{"formula": "NiAl", "sg": "Pm-3m", "case": "interstitial He, under 1 bar of He, if no compound forms", "xc": "r2SCAN+rVV10 on rescaled r2SCAN geometries", "remark": "not checked against measurements", "log10 of the helium solubility (atoms per host atom) at 100 °C": -73.8, "log10 of the helium solubility (atoms per host atom) at 400 °C": -43.3, "log10 of the helium solubility (atoms per host atom) at 800 °C": -29.2}
{"formula": "hexagonal lanthanum oxide", "sg": "P-3m1, no. 164", "case": "Li on the La site (LiLa)", "xc": "HSE06 hybrid DFT", "remark": "r2SCAN misplaces the host's 4f levels; the host's gap may be too narrow", "charge-state transition level (0/-2) referenced to the VBM [eV]": 1.48, "charge-state transition level (0/-2) under the CBM [eV]": 3.75}
{"formula": "fluorinated monoclinic HfO2(-111), with 18.3 F per nm²", "case": "ligand transfer F* + Sn(acac)2 → acac* + SnF(acac), which hands acac to a top Hf atom (originally bonded to 5 F and 3 O), 1.31 nm² cell", "xc": "HSE06-D3(BJ)//r2SCAN+rVV10", "remark": "not checked against measurements; the starting site has a lower form; the surface is metastable, as it has a lower form", "energy of the lowest-energy bound state located relative to the separated reactants [eV]": -2.83, "reaction energy from the strongest-bound state located to the separated products [eV]": 2.01}
{"formula": "YAG (YAG)", "sg": "Ia-3d, no. 230", "case": "Ir on the Y site (IrY), with the pure elements as reservoirs", "xc": "HSE06 hybrid DFT", "remark": "a hybrid suits this metal reservoir poorly; not checked against measurements", "charge-state -1 formation energy (EF at the VB maximum) [eV]": 14.45, "charge-state -2 formation energy (EF at the VB maximum) [eV]": 18.56}
{"formula": "Ga7AlAs8", "sg": "F-43m, no. 216", "case": "Zr on the Al site (ZrAl), an ordered alloy", "xc": "r2SCAN meta-GGA", "closest zirconium–arsenic distance, charge state +1 [Å]": 2.60, "displacement of Zr from the lattice site in charge state +1 [Å]": 0.12, "closest zirconium–arsenic distance, charge state 0 [Å]": 2.60, "displacement of Zr from the lattice site in charge state 0 [Å]": 0.05}
{"formula": "one Se atom on free-standing monolayer h-BN with a single B vacancy whose 3 rim atoms are replaced by O", "xc": "transition-state theory on HSE06-D3(BJ) on r2SCAN+rVV10 geometries", "remark": "not checked against measurements; bonds of the sheet break open; the atom probably desorbs more easily than it passes; rough, by a factor of ten or more; no tunnelling", "log₁₀ of the rate in s⁻¹ of crossing the membrane's permeation barrier from the landing site (T = 25 °C)": -50.1, "log₁₀ of the rate in s⁻¹ of crossing the membrane's permeation barrier from the landing site (T = 400 °C)": -15.7}
{"formula": "reaction Ru(acac)3* → Ru(acac)2* + acac* on Al-terminated RuAl(100) precovered with 22.3 Ru per nm²", "case": "1.61 nm² cell, acac: acetylacetonate", "xc": "harmonic transition-state theory on optB88-vdW//rev-vdW-DF2", "remark": "the same calculation in rev-vdW-DF2 missed its lab check on clean surfaces' barriers; the barrier may be too high, as the path starts above the reactants' lowest state; the search may have missed a lower arrangement of the layer; only an estimate, as no saddle converged; may be too fast, as any rise to the separated fragments isn't counted", "200 °C forward rate constant, log10(k/s⁻¹)": 8.8, "300 °C forward rate constant, log10(k/s⁻¹)": 9.6, "400 °C forward rate constant, log10(k/s⁻¹)": 10.1, "log10 of the reaction probability per gas-surface collision at 300 °C": 0.0}
{"formula": "periclase (magnesium oxide)", "case": "Na–Ti complex (NaMg–TiMg), charge -1, spin 1, about C2v symmetry", "xc": "r2SCAN on HSE06 geometries", "total spin population on the Mg atoms [electrons]": 0.06, "total spin population on the Na atoms [electrons]": 0.00, "total spin population on the O atoms [electrons]": 0.27, "total spin population on the Ti atoms [electrons]": 1.67}
{"formula": "Si0.5Ge0.5(100)-(2×1), with one Cl on each dimer atom", "case": "etch step (*Si)SiCl3 → *SiCl + SiCl2(g) (SiCl2 leaving; once the site has reacted with 2 HCl), at the Si that starts bonded to Cl at 2.04, Cl at 2.04, Cl at 2.04 and Si at 2.38 Å, whose 2.04 Å bond breaks, whose 2.38 Å bond breaks, 1.22 nm² cell", "xc": "r2SCAN+rVV10", "remark": "this method missed its lab check on desorption; includes the strain of a crowded layer; may include the relief of strain in an etched pit; one random arrangement of the alloy", "reaction energy to separated products [eV]": 1.57, "desorption energy E_des of the volatile product [eV]": 0.33}
{"formula": "defect complex of Ti_Al and H near the interface of amorphous Al2O3 on amorphous InGaZnO4", "case": "1.3 Å into the amorphous Al2O3 from interface 1", "xc": "HSE06 hybrid DFT", "remark": "one site in one model; the passivant doesn't stay bonded at the defect; its depth differs with its charge; this method missed its lab check", "a_iso (47Ti, atom with the most spin, q = +1) [MHz]": 41.7}
{"formula": "HfSiO4", "sg": "I41/amd", "case": "Al on Si's site next to La on Hf's site, charge -1, spin 1/2, about C1 symmetry, nucleus: O with 1 Al at 1.75 Å and 2 Hf at 2.05 to 2.80 Å, with the most spin", "xc": "r2SCAN on HSE06 geometries", "remark": "in a test radical the isotropic part was over 25% off the all-electron value", "isotropic ¹⁷O hyperfine constant A_iso [MHz]": -78.6, "anisotropic ¹⁷O hyperfine coupling constant b (A∥ = a + 2b) [MHz]": -101}
{"formula": "reconstructed OH-terminated amorphous InGaZnO4 surface after OH-to-Br exchange at 5.2 nm⁻²", "case": "recoil ejection of GaBr from the surface, kick along the outward normal to the group GaBr as a whole with ligands that it shared with its neighbours, which has 4 Ga-O and 1 Br-In bonds to the surface and whose Ga lies 2.33 Å below the highest atom, 1.16 nm² cell at 0 K, one trajectory after a recoil of 16.91 eV", "xc": "r2SCAN molecular dynamics", "remark": "a learned potential made the glass", "outgoing polar angle θ_out of GaBrO at the point of escape [°]": 9, "in-plane COM kinetic energy of the outgoing GaBrO as it escapes the surface [eV]": 0.02, "internal kinetic energy E_kin,int of GaBrO on clearing the surface [eV]": 1.36, "slab kinetic energy at the moment of GaBrO escape [eV]": 3.70, "Δr_max of the slab atoms as the ejected GaBrO comes clear [Å]": 1.98}
{"formula": "bare C54-TiSi2(001)", "case": "F atom (bonded to C; one of 7 alike) of intact adsorbed octafluorocyclobutane, coverage 0.64 per nm²", "xc": "r2SCAN+rVV10", "remark": "the thin slab distorts; the surface is metastable, as it has a lower form; at best metastable, as a reacted form is lower", "r(F-C) [Å]": 1.33, "height along the surface normal, measured from the adsorbate-free slab's topmost heavy atom [Å]": 6.0}
{"formula": "alpha-Al2O3", "sg": "R-3c", "case": "Ca on Al's site next to Si on Al's site, charge 0, atom: Ca with 6 O at 2.07 to 2.33 Å, part of the defect", "xc": "HSE06 ΔSCF on r2SCAN geometries", "remark": "such values missed their lab check, which had only other elements", "Ca 2p core-level binding energy shift relative to substitutional Ca on the Al site in charge state -1 [eV]": 0.55}
{"formula": "the gas-phase abstraction WH2Cp2 + CF3 → WHCp2 + CHF3", "xc": "PW6B95-D3(BJ)//ωB97X-D3(BJ)", "remark": "the same calculation in ωB97M-V missed its lab check on activation energies; strong spin-orbit coupling is left out", "activation enthalpy at 298 K relative to the separated reactants on the doublet surface [kJ mol⁻¹]": -13.8}
{"formula": "Al2Sc", "sg": "Fd-3m, no. 227", "case": "O–vacancy complex (O_i–V_Al)", "xc": "RPBE", "remark": "not checked against measurements", "formation energy relative to the most stable O site in the extreme Al-rich limit, where a native defect has zero formation energy [eV]": 1.39, "formation energy relative to the most stable O site in the extreme Sc-rich limit, where a native defect has zero formation energy [eV]": 0.47, "formation energy relative to the most stable O site, at the midpoint of the chemical potential range [eV]": 0.93}